crystal; space group; case; theory; remark; formation energy [eV]
LiOH; #129; point defect Li_i^0, pure-element reservoirs, 48-atom supercell; MS-PBEl; doubtful: it includes the strain energy of another functional's geometry; 1.43
Ba4PtPdBr2; #10; point defect V_Ba^0 (next to 3 Br, 1 Pd and 2 Pt), pure-element reservoirs, 32-atom supercell; r2SCAN+SOC; doubtful: it includes the strain energy of another functional's geometry; 2.40
Sr8PtBi5; I-4; neutral Sr vacancy (9-fold site), 28-atom cell, from the pure elements; PET-MAD-S 1.6 (machine-learned potential); -; 2.90
ScZrPd6; P4/mmm; neutral Zr-on-Pd antisite (next to 8 Pd and 4 Sc), 32-atom cell, from the pure elements; PET-OMAD-S (machine-learned potential); -; 0.94
FrKCl2; #166; point defect Li_i^0, pure-element reservoirs, 28-atom supercell; LDA; doubtful: it includes the strain energy of another functional's geometry; 1.05
BaHfAs2; R-3m; neutral Hf-on-Ba antisite, 28-atom cell, from the pure elements; PBEsol; -; 1.88
Zn3GeSb4; #121; point defect Zn_i^0, pure-element reservoirs, 32-atom supercell; PBEsol; -; -0.19
LiLa2ReO6; #14; point defect V_O^0 (site 2 of 3), pure-element reservoirs, 40-atom supercell; MACE-MPA-0 (machine-learned potential); -; 5.04
TaRhNi2; #38; point defect V_Ni^0 (site 1 of 3), pure-element reservoirs, 32-atom supercell; r2SCAN; -; 1.99
ordered In0.5Ga0.5S0.375Se0.625; #156; point defect S_Se^0 (site 1 of 5), pure-element reservoirs, 48-atom supercell; r2SCAN+D3(BJ); -; -0.31
Ba2Pd3As3; #71; point defect V_As^0 (3-fold site), pure-element reservoirs, 32-atom supercell; GAM; doubtful: it includes the strain energy of another functional's geometry; 1.21
Zr3Pt4Sb4; #121; point defect V_Pt^0, pure-element reservoirs, 33-atom supercell; optB88-vdW; doubtful: it includes the strain energy of another functional's geometry; 2.07
Ba2Pd3AgIn4; #21; point defect V_Ba^0, pure-element reservoirs, 30-atom supercell; HSE06; doubtful: it includes the strain energy of another functional's geometry; 2.87
Sr2In; #157; point defect In_i^0, Sr-rich limit, 27-atom supercell; optB88-vdW; doubtful: it includes the strain energy of another functional's geometry; 0.21
ScPtAl; #62; point defect Sc_Pt^0, pure-element reservoirs, 24-atom supercell; MS-B86bl; doubtful: it includes the strain energy of another functional's geometry; 4.62
ordered TaWS1.5Se2.5; #156; point defect Se_W^0 (site 1 of 2), pure-element reservoirs, 48-atom supercell; r2SCAN+SOC; doubtful: it includes the strain energy of another functional's geometry; 5.07
NbIrCo4; #216; point defect N_i^0, pure-element reservoirs, 24-atom supercell; PBEsol; -; 0.94
NaHgSe; #12; point defect Xe_i^0, pure-element reservoirs, 24-atom supercell; TM; doubtful: it includes the strain energy of another functional's geometry; 0.65
TiTaAlC; P-6m2; neutral Ta-on-Al antisite (next to 6 Al and 6 Ta), 32-atom cell, from the pure elements; PBEsol; -; 1.57
TaSi2C3; Cm; neutral Ta vacancy (site 1 of 2), 36-atom cell, from the pure elements; TPSS; doubtful: it includes the strain energy of another functional's geometry; 1.85
LaZrN2; #166; point defect N_i^0, pure-element reservoirs, 28-atom supercell; r2SCAN+SOC; doubtful: it includes the strain energy of another functional's geometry; 1.97
La6NO5; #12; point defect V_O^0 (site 1 of 3), pure-element reservoirs, 36-atom supercell; SevenNet-l3i5 (machine-learned potential); -; 5.85
Ag5Pb2O6; #162; point defect He_i^0, pure-element reservoirs, 39-atom supercell; MS-B86bl; doubtful: it includes the strain energy of another functional's geometry; 1.15
Sr3Ag2Ga7; #12; point defect V_Ga^0 (site 1 of 3), pure-element reservoirs, 36-atom supercell; AM05; doubtful: it includes the strain energy of another functional's geometry; 1.46
Ta3Nb2CrC6; #156; point defect Ta_Nb^0 (site 2 of 2), pure-element reservoirs, 48-atom supercell; PBEsol; -; -0.12
WTi5C4Si2; #156; point defect V_Ti^0 (site 5 of 5), pure-element reservoirs, 48-atom supercell; PET-OMat-S (machine-learned potential); -; 5.89
NbW3SSe7; #6; point defect V_W^0 (site 3 of 3), pure-element reservoirs, 24-atom supercell; SevenNet-l3i5 (machine-learned potential); doubtful: it includes the strain energy of another functional's geometry; 3.29
Y2CoZn; #123; point defect V_Zn^0, pure-element reservoirs, 32-atom supercell; SOGGA; doubtful: it includes the strain energy of another functional's geometry; 1.33
Au3In4Sn2; #164; point defect V_Sn^0, pure-element reservoirs, 36-atom supercell; SOGGA; doubtful: it includes the strain energy of another functional's geometry; 1.19
RuNi4; #87; point defect C_i^0, Ru-rich limit, 30-atom supercell; HSE06; doubtful: it includes the strain energy of another functional's geometry; 0.44
Y3Sn7; #65; point defect V_Sn^0 (site 3 of 4), Y-rich limit, 30-atom supercell; LDA; doubtful: it includes the strain energy of another functional's geometry; 0.38
Zr5Si3N; P-31m; neutral Zr vacancy (17-fold site), 54-atom cell, from the pure elements; GAM; doubtful: it includes the strain energy of another functional's geometry; 6.09